compound & system & theory & remark & result \\
\hline
the reaction Ta(CH3O)4(NH3)* → Ta(CH3OH)(CH3O)3(NH2)* on N-terminated ε-TaN(10-11) & - & r²SCAN+rVV10//rev-vdW-DF2 & this method puts whole depositions too far uphill & ΔE$_{r}$ (each adsorbed species calculated separately) 0.48 eV \\
the reaction SiHI3* → SiI3* + H* on Si-terminated HfSi(210) (axes b < c < a) & - & RPBE//rev-vdW-DF2 & not checked against measurements; an adsorbate has partly split & ΔE$_{r}$ (each adsorbed species calculated separately) -0.42 eV \\
SiH$_{3}$SiH* → SiH$_{3}$* + SiH* on Co/Si-terminated CoSi$_{2}$(110) & - & RPBE//rev-vdW-DF2 & not checked against measurements & ΔE$_{r}$ (each adsorbed species calculated separately) -0.29 eV \\
reaction Hf(NH2)(Cp)* + H* → Hf(NH2)* + CpH* on Hf/N-terminated HfN(100) & - & RPBE//rev-vdW-DF2 & this method puts whole depositions too far uphill & ΔE$_{r}$ (each adsorbed species calculated separately) 2.16 eV \\
reaction SiH3CH3* → CH3* + SiH3* on Co/Si-terminated CoSi(100) precovered with 3.2 Me-amd per nm² & 1.56 nm² cell, Me-amd: N,N'-dimethylacetamidinate & rev-vdW-DF2 & not checked against measurements; it may split as it lands; the layer has a lower arrangement that the search missed & ΔE$_{r}$ (each adsorbed species calculated separately) -0.08 eV \\
CH$_{2}$CH(a) → CH$_{2}$(a) + CH(a) on the rhodium (100) surface & - & RPBE//rev-vdW-DF2 & not checked against measurements & ΔE$_{r}$ (each adsorbed species calculated separately) -0.30 eV \\
hydroxylated hexagonal La2O3(0001), with 10.0 OH per nm² & reaction O-H* + O-Ti(NMe2)3* → (O)2Ti(NMe2)2* + HNMe2 (later ligand exchange; following O-H* + Ti(NMe2)4 → O-Ti(NMe2)3* + HNMe2; the grafted Ti is bonded to one O and one OH of the surface), 1.20 nm² cell & rev-vdW-DF2//r²SCAN+rVV10 & not checked against measurements & surface reaction energy excluding product desorption -0.01 eV \\
the reaction TiCpCl* → TiCl* + (Cp)* on Si/Ti-terminated C54-TiSi2(131) (axes a < b < c) & - & RPBE//rev-vdW-DF2 & this method puts whole depositions too far uphill & ΔE$_{r}$ (each adsorbed species calculated separately) 0.90 eV \\
HCOOH* → CHOH* + O* on Ru(0001) precovered with 11.8 F/nm² & surface cell area 1.02 nm² & r²SCAN+rVV10//rev-vdW-DF2 & not checked against measurements & ΔE$_{r}$ (each adsorbed species calculated separately) 1.00 eV \\
otherwise H-covered Si(001)-2×1 & reaction Ga(CH3)2* + H* → GaCH3* + CH4(g) (elimination from an adsorbed fragment; the group's CH3 leaves with the other site's H) at the two atoms of one dimer (Ge-Ga(CH3)2 and Ge-H), 2.36 nm² cell & RPBE//r²SCAN+rVV10 & not checked against measurements & E(separated products) − E(initial state) 0.25 eV; surface reaction energy before desorption of the gaseous product 0.37 eV; gaseous product desorption energy -0.12 eV \\
dissociation of Ir(acac)2* into Ir(CH$_{3}$C(O)CHC(CH$_{2}$)O)(acac)* and H* on the Ir(100) surface & acac: acetylacetonate & r²SCAN+rVV10//rev-vdW-DF2 & this method puts whole depositions too far uphill & ΔE$_{r}$ (each adsorbed species calculated separately) -0.89 eV \\
the reaction SiH2Cl2* → SiH2Cl* + Cl* on Si-terminated NbSi2(10-12) precovered with 9.1 Cl per nm² & 1.53 nm² cell & RPBE//rev-vdW-DF2 & not checked against measurements; the surface itself rearranges; the layer rearranges into a lower form than its reference; an adsorbed state may be short-lived; it may split as it lands; the layer rearranges into a higher form than its reference, and a lower one may exist; the layer has a lower arrangement that the search missed; the search may have missed a lower arrangement of the layer; may include a further rebuilding of the surface & ΔE$_{r}$ (each adsorbed species calculated separately) 0.75 eV \\
amorphous organosilica (SiCOH) with a quarter of its siloxane linkages replaced by Si-CH$_{2}$-Si (represented by Si$_{32}$C$_{16}$O$_{48}$H$_{32}$) & reaction Si-O + CH3OH → Si-OCH3 + H-O of one molecule with one Si-O bond, single site chosen for a low-energy transition state: bond length 1.64 Å, Si under attack with 3 O and 1 C neighbors, departing O with 2 Si neighbors and a bond angle of 131° & rev-vdW-DF2 on r²SCAN+rVV10 geometries & the same calculation in r2SCAN+rVV10 missed its lab check on reaction energies; the glass is a bond-switching model & reaction energy ΔE referenced to the isolated molecule and the bare glass, negative if favorable 0.34 eV \\
surface reaction SiH$_{4}$* → SiH$_{3}$* + H* on NiSi (111), Ni/Si-terminated, carrying 1.9 EtCp per nm² beforehand & surface cell area 1.54 nm² & RPBE//rev-vdW-DF2 & not checked against measurements; an adsorbed state may be short-lived & ΔE$_{r}$ (each adsorbed species calculated separately) -1.17 eV \\
Mo(NH$_{2}$)(PF$_{3}$)$_{5}$* → Mo(NH$_{2}$)(PF$_{3}$)$_{4}$* + PF$_{3}$* on the Mo/N-terminated β-Mo$_{2}$N(001) surface & - & optB88-vdW//rev-vdW-DF2 & this method puts whole depositions too far uphill & ΔE$_{r}$ (each adsorbed species calculated separately) -2.42 eV \\
the reaction Ni(tmeda)Cl2* + AlI3* → Ni(tmeda)Cl* + AlClI3* on Al-terminated Ni2Al3(10-11) & tmeda: tetramethylethylenediamine & r²SCAN+rVV10//rev-vdW-DF2 & this method puts whole depositions too far uphill; an adsorbate has partly split & ΔE$_{r}$ (each adsorbed species calculated separately) 0.01 eV \\
reaction Al(CH3CH(CH2)CH3)(acac)* → Al(CH3CH(CH2)CH3)* + acac* on Al/Cu-terminated θ-CuAl2(101) & acac: acetylacetonate & optB88-vdW//rev-vdW-DF2 & this method puts whole depositions too far uphill & ΔE$_{r}$ (each adsorbed species calculated separately) 0.93 eV \\
reaction Co(tmeda)Cl2* → Co(CH3N(CH3)CH2CHN(CH3)CH3)Cl2* + H* on Co(0001) & tmeda: tetramethylethylenediamine & optB88-vdW//rev-vdW-DF2 & this method puts whole depositions too far uphill; a bond is so stretched that an adsorbate may be little more than its pieces & ΔE$_{r}$ (each adsorbed species calculated separately) 0.92 eV \\
the reaction SiH2Cl2* → SiH2Cl* + Cl* on Si-terminated IrSi(011) (axes b < a < c) precovered with 4.4 PF3 per nm² & 1.57 nm² cell & r²SCAN+rVV10//rev-vdW-DF2 & not checked against measurements & ΔE$_{r}$ (each adsorbed species calculated separately) -1.00 eV \\
a-Si$_{2}$N$_{2}$O & reaction Si-N + HCl → Si-Cl + H-N of one molecule with one Si-N bond, for a single 1.73 Å bond selected for its low transition-state energy, attacked Si coordinated by 1 O and 3 N, leaving N by 3 Si at 93° and 156° to that bond & r²SCAN+rVV10 & this method missed its lab check on reaction energies; a learned potential made the glass; the attacked bond doesn't fully break & reaction energy ΔE referenced to the isolated molecule and the bare glass, negative if favorable -0.02 eV \\
the reaction CO2* → CO* + O* on Al-terminated D023-ZrAl3(110) & - & optB88-vdW//rev-vdW-DF2 & not checked against measurements & ΔE$_{r}$ (each adsorbed species calculated separately) -1.25 eV \\
adsorbate-free ZrN(100) & etch step *NH2 + *NH → *N + NH3(g) (NH3 forming from NH2 and a neighbouring NH; once the site has reacted with 3 HF), 1.36 nm² surface cell & RPBE//r²SCAN+rVV10 & not checked against measurements; its electronic state is in doubt; the initial surface may have a lower form & ΔE$_{r}$ for forming the separated products 0.22 eV; reaction energy excluding product desorption -0.73 eV \\
β-Si3N4(0001) with 6.0 NH2 and 6.0 NH per nm² & etch step (*N)SiF3 + HCl(g) + H2O(g) → *NH + H2O(g) + SiClF3(g) (HCl breaking the last Si-N back bond, with H2O as the proton's relay; once the site has reacted with 2 HF; the site also has a dative bond), 1.50 nm² cell & ωB97M-V//r²SCAN+rVV10 with a CCSD(T) cluster correction & not checked against measurements; other bonds change too; the by-product is still bonded; the reference surface relaxed to a lower form & final-state energy before desorption, relative to the separated reactants -1.20 eV; co-desorption energy of the two gaseous products 1.20 eV \\
hydroxylated monoclinic ZrO2(-111), with 4.5 bridging OH per nm² & reaction O-H* + AlCl3 → O-AlCl2* + HCl (first ligand exchange), 1.33 nm² cell & r²SCAN+rVV10 & not checked against measurements & E(separated products) − E(separated reactants) -2.16 eV \\